Computed values

crystal & symmetry & system & theory & remark & result \\
\hline
cubic Y2O3 & Ia-3 & F on O's site next to F on O's site, charge +1, spin 1/2, about C1 symmetry, nucleus: F with 4 Y at 2.28 to 2.49 Å, part of the defect, 2.32 Å from the atom with the most spin & DD-PBE0 on HSE06 geometries & this charge is never the stable one & a$_{iso}$(¹⁹F) 227 MHz; anisotropic hf coupling A$_{aniso}$ of ¹⁹F (A∥ = A$_{iso}$ + 2A_aniso) 28.0 MHz; N↑ − N↓ in the atom's Voronoi cell 0.096 electrons \\
W & Pm-3n & P trapped at a vacancy, the lowest of the inequivalent W sites & PBEsol on rescaled r2SCAN geometries & not checked against measurements & log10 of the vacancy concentration per host atom required to trap 50% of the P at 100 °C -93.4; log10 of the vacancy concentration per host atom required to trap 50% of the P at 400 °C -52.2; log10 of the vacancy concentration per host atom required to trap 50% of the P at 800 °C -33.1 \\
reaction Rh(acac)(cod)* → Rh(cyclo[CH2CH2CHCHCH2CHCHCH])(acac)* + H* on Rh(211) precovered with 7.9 O per nm² & - & 1.78 nm² cell, acac: acetylacetonate, cod: 1,5-cyclooctadiene & harmonic transition-state theory on RPBE//rev-vdW-DF2 & the surface itself rearranges; the barrier may be too high, as the path starts above the reactants' lowest state; may be too fast, as any rise to the separated fragments isn't counted; the reactant is unbound in this method, so this means little & decadic logarithm of the forward rate coefficient in s⁻¹ at 200 °C -0.9; decadic logarithm of the forward rate coefficient in s⁻¹ at 300 °C 1.5; decadic logarithm of the forward rate coefficient in s⁻¹ at 400 °C 3.2 \\
wurtzite-type Al$_{0.67}$Sc$_{0.33}$N with zinc substituted on 8.33% and titanium on 8.33% of the cation sites & - & stress-free, single Al$_{24}$Sc$_{16}$Ti$_4$Zn$_4$N$_{48}$ special quasirandom structure, lowest-barrier path found without constraints for polarization reversal in 48 formula units & HSE06 on r2SCAN+rVV10 geometries & - & computed E$_{gap}$ (at the transition state) 1.91 eV \\
gaseous GeF2 & - & name: difluorogermylene & G0W0@ωB97X-D3(BJ)//ωB97X-D3(BJ) & not checked against measurements & electron binding energy of occupied level 6, numbered downward from the highest with degenerate levels taken together 36.2 eV \\
rutile (titanium dioxide) & - & Os on the Ti site, μ$_{tot}$(q = +2) = 2 μB, μ$_{tot}$(q = +1) = 3 μB & HSE06 hybrid DFT & depends on the cell's size & offset ΔQ of the potential energy curve minima for charge states +2 and +1 1.74 amu^½ Å; largest single-atom relaxation between charge states +2 and +1 0.09 angstrom \\
CaMgSi$_2$O$_6$ (amorphous) & - & reaction Ca-O + HF → Ca-F + H-O of one molecule with one Ca-O bond, at one 2.45 Å bond picked for a low product, with the attacked Ca bonded to 5 O, and the leaving O to 1 Si, 1 Mg and 1 Ca at angles of 98° and 137° to the bond & r2SCAN+rVV10 & this method missed its lab check on reaction energies; a learned potential made the glass; other bonds change too; the search is unsure in glasses with a metal; the molecule falls apart with no barrier & reaction free energy ΔG (T = 25 °C, p = 1 bar for each gas) -1.36 eV; reaction free energy ΔG (T = 400 °C, p = 1 bar for each gas) -0.78 eV; reaction free energy ΔG (T = 900 °C, p = 1 bar for each gas) -0.02 eV \\
tantalum nitride & P-6m2 & WC-type, uniaxial compression along [0001], other stress components relaxed & DFT (PBEsol) & past the first instability in r2SCAN & compressive Cauchy stress at a compressive strain of 20% 265.2 GPa \\
amorphous In-Ga-Zn oxide (In:Ga:Zn = 1:2:1) & - & Ga atom (bonded to 5 O; 3.64 Å from the defect) at an O vacancy (charge 0; the missing O was bonded to 1 In and 2 Ga; nearest metals Ga at 1.6 Å, In at 1.9 Å, Ga at 2.4 Å, Zn at 2.8 Å and In at 3.6 Å) & r2SCAN meta-GGA & not checked against measurements; a learned potential made the glass; with the core hole its sign may differ & initial-state Ga 1s binding energy relative to the average for gallium in the defect-free film -0.42 eV; initial-state Ga 1s core-level binding energy shift relative to the same atom in the defect-free structure -0.11 eV \\
F on O's site in amorphous In-Zn oxide (In:Zn = 2:1) & - & at an O site originally bonded to In at 2.10 Å, In at 2.18 Å, In at 2.26 Å, In at 2.26 Å & DD-PBE0 & a learned potential made the glass; not checked against measurements; one site in one model & Fermi level, counted upwards from the conduction band minimum, at which the ion takes two electrons and parts into a neutral O vacancy and a distant ion (charge +1) 0.54 eV \\
O/Ir(100) with 10.2 O atoms nm⁻² adsorbed on the originally clean surface & - & removal of one surface atom as Ir(g), 1.18 nm² surface cell & rev-vdW-DF2//r2SCAN+rVV10 & not checked against measurements; a rebuilt layer, which a real surface needn't reach; an upper bound & removal energy at the easiest site found, with any ligands taken from the surface 8.66 eV \\
amorphous oxide of In and Zn in the atomic ratio 1:1 & - & O atom (of a hydroxyl; neighbours Zn at 2.00 Å (which has 4 O), In at 2.20 Å (5 O), In at 2.22 Å (5 O); H at 1.009 Å; 1.01 Å from the defect) at an O vacancy holding two H (charge +2; as one H on metal and a hydroxyl; the missing O was bonded to 2 In and 2 Zn; nearest metals Zn at 1.9 Å, In at 2.1 Å, Zn at 2.6 Å, In at 3.0 Å and In at 3.6 Å) & r2SCAN meta-GGA & not checked against measurements; a learned potential made the glass; without the cell's charged background, about 0.2 eV higher per unit of positive charge; with the core hole its sign may differ & initial-state O 1s binding energy relative to the average for oxygen in the defect-free film 0.94 eV; initial-state O 1s core-level binding energy shift relative to the same atom in the defect-free structure 1.30 eV \\
amorphous oxide of Ga and Zn in the atomic ratio 5:1 & - & Zn atom (bonded to 5 O; to 6 O without the defect; 3.14 Å from the defect) at interstitial H (charge -1; as a hydroxyl; nearest metals Ga at 2.3 Å, Ga at 2.4 Å, Ga at 2.6 Å, Ga at 2.7 Å and Zn at 3.1 Å) & r2SCAN meta-GGA & not checked against measurements; a learned potential made the glass; metals trap two of the electrons; without the cell's charged background, about 0.2 eV higher per unit of positive charge; with the core hole its sign may differ & initial-state Zn 1s binding energy relative to the average for zinc in the defect-free film -0.30 eV; initial-state Zn 1s core-level binding energy shift relative to the same atom in the defect-free structure 0.15 eV \\
amorphous Ga-Zn oxide (Ga:Zn = 2:1) & - & O atom (of a hydroxyl; neighbours Ga at 1.94 Å (which has 5 O), Ga at 2.01 Å (5 O); H at 0.983 Å; 0.98 Å from the defect) at interstitial H (charge +1; as a hydroxyl; nearest metals Ga at 2.4 Å, Ga at 2.5 Å, Zn at 2.8 Å, Zn at 2.9 Å and Zn at 3.3 Å), 1 eV broadening, energy scale calibrated to ZnO's measured peak & LAK with a full core hole on r2SCAN geometries & not checked against measurements; a learned potential made the glass; includes a lasting rearrangement of the glass & X-ray absorption cross-section σ at O K-edge peak 1 of 2 1.43 Mb; oxygen K-edge photoabsorption cross section at peak 2 of 2 0.45 Mb \\
amorphous oxide of In and Ga in the atomic ratio 3:1 & - & O atom (bonded to 3 In; 1.97 Å from the defect) at interstitial H (charge +1; as a hydroxyl; nearest metals In at 2.4 Å, In at 2.6 Å, In at 2.6 Å, In at 2.8 Å and In at 2.9 Å) & r2SCAN meta-GGA & such values missed their lab check; a learned potential made the glass & ¹⁷O quadrupole coupling constant (C_Q) 5.32 MHz; EFG asymmetry parameter η 0.35 \\
bare α-Al2O3(1-102) & - & ordered monolayer of the amine C6H7N (R-NH2 → RNH2*, R = phenyl), 2.74 molecules per nm², 2 per cell & rev-vdW-DF2 & this kind of calculation missed its lab check; such tilts were far too large & mean polar angle of the tail axes w.r.t. the surface normal 47.5 deg \\
N at a subsurface interstitial site of the Co/Si-terminated CoSi(100) surface & - & 8 N* per cell, areal density 10.3 nm⁻², weakest-binding one moved to its minimum-energy site in the first 2.15 Å under the surface, other N* staying adsorbed & rev-vdW-DF2 & metastable, as a structure with a displaced host atom lies lower & maximum host-atom displacement induced by all N atoms in the cell 1.13 angstrom; energy cost of the host-lattice distortion caused by all N atoms in the cell together 6.09 eV \\
GaP (F-43m) with Ge replacing 1.56% of the P atoms (3.9×10²⁰ cm⁻³) & - & periodically repeated neutral dopants, lattice constants fixed at the undoped r2SCAN values, no SOC & TASK on r2SCAN geometries & the same calculation in HSE06 missed its lab check & plasma effective mass of holes (undoped host, rigid bands, same carrier density) 0.423 m_0; bare plasma energy for the same number of holes in the rigid bands of the undoped host 1.12 eV \\
monoclinic (P21/c) HfO$_2$ with Al on 6.25% and Gd on 6.25% of cation sites and compensating vacancies on 3.12% of O sites & - & cell and ions relaxed to zero stress, single Hf$_{28}$Al$_2$Gd$_2$O$_{62}$ SQS cell & DFT-LDA & - & tr(ε^S)/3 (static, relative) 17.5; smallest principal static relative permittivity, strain-clamped 15.6; intermediate principal low-frequency dielectric constant at constant strain, ionic plus electronic 17.5; maximum principal value of the clamped static dielectric tensor (constant strain) 19.3 \\
(101) surface of α-cristobalite SiO$_2$ with 4.9 Q³ silanols/nm² & - & band of the rock of CH3 bonded to N (mixed with the bend of NH bonded to Hf and N; the lower in wavenumber of 2 such; one mode per cell) at the reacting site after the step O-HfCl3* + Me2NNH2 → O-HfCl2(NHNMe2)* + HCl (earlier: HfCl4 binds at O-H and loses Cl as HCl), cell area 1.6 nm² & rev-vdW-DF2 & not checked against measurements; the product may have lower forms & IR intensity per cell with the field normal to the surface 0.0 km/mol \\
tetragonal strontium titanate & I4/mcm & vanadium on the Ti site, charge -1, spin 1, about C1 symmetry, nucleus: O with 1 Ti at 1.93 Å, 1 V at 1.96 Å and 4 Sr at 2.68 to 2.81 Å, 1.96 Å from the atom with the most spin & HSE06 hybrid DFT & some of the distortion may be the host's own & p contribution to the site's PAW-sphere spin magnetisation -0.007 electrons \\
gaseous WH3Cl3 & - & - & ωB97X-D3(BJ) & - & electric dipole moment 0.54 D \\
bilayer of GaSe-type GaInTe2 (Te-Ga-In-Te from the bottom) in AbbA CbbC stacking & - & site order: bottom to top, uppercase = anion & optB86b-vdW & not checked against measurements & electrostatic potential difference (vacuum above minus vacuum below) -208.6 mV; in-plane rigid-layer mode frequency 13.8 cm^-1; ω$_{LBM}$ (rigid layers) 20.0 cm^-1 \\
reaction Co(tmeda)Cl2* → Co(CH3N(CH3)CH2CHN(CH3)CH3)Cl2* + H* on Co(0001) & - & tmeda: tetramethylethylenediamine & rev-vdW-DF2 & this method puts whole depositions too far uphill; a bond is so stretched that an adsorbate may be little more than its pieces & ΔE$_{rxn}$ (species adsorbed separately) 0.85 eV \\